First-principles data

According to HSE06 on r²SCAN+rVV10 geometries, C-for-N substitution at the (10-10) 180° domain wall of wurtzite-structure AlN (the zigzag inversion boundary IDB*, at +2% biaxial strain across the polar axis, charge -1, one defect per 93 Å² of wall) (remark: not checked against measurements; uncorrected for its images' field, which can attract the wall) has a domain-wall binding energy of the defect (positive = bound) of 0.029 eV and a magnitude of ΔE between the domains on either side of the wall of 0.000 eV.

According to rev-vdW-DF2, an ordered monolayer of the thiol C4H10S (R-SH → RS* + H*, R = butyl, H* on a surface anion) on bare m-ZrO2(-111) surface (remark: this kind of calculation missed its lab check; at one density or more, protons moved, so the layer isn't quite the equation's product) has a more stable of the coverages 2.25 and 4.51 by energy per molecule of 2.25 molecules/nm².

According to HSE06 on r²SCAN+rVV10 geometries, H⁺ bonded to O at the 180° (10-10) domain wall in wurtzite ZnO (the zigzag inversion boundary IDB*, charge +1, one defect per 101 Å² of wall, wall moving held flat) (remark: not checked against measurements; the defect partly reverses its neighbours; uncorrected for its images' field, which can attract the wall) has an activation energy for the domain wall to step through the defect (easier direction) of 1.014 eV, an activation energy of the single wall step that crosses the defect, taken in the harder direction of 1.438 eV, an overall activation energy for the domain wall to cross the defect, easier direction of 1.832 eV and an Ea for domain-wall motion past the defect (overall, hard direction) of 1.833 eV.

At the harmonic transition-state theory on rev-vdW-DF2 level, the reaction CCN* → C2* + N* on Si-terminated Mo3Si(110) (remark: this method missed its lab check on barriers) shows a log10 kf(200 °C) in s⁻¹ of 2.5, a log10 kf(300 °C) in s⁻¹ of 4.3, a log10 kf(400 °C) in s⁻¹ of 5.6 and a log10 of the reverse rate constant in s⁻¹ at 300 °C, per site at unit coverages of 3.2.